Computed values

* In7PAs4Sb2 [P1], neutral As-on-Sb antisite (site 1 of 2), 28-atom cell: DFT-HSE06 computed occupied-unoccupied gap 0.104 eV
* velikite (Cu2HgSnS4), Pb dopant on a Hg site (Pb_Hg), substitution level 1/4: r2SCAN+rVV10 computed occupied-unoccupied gap 0.079 eV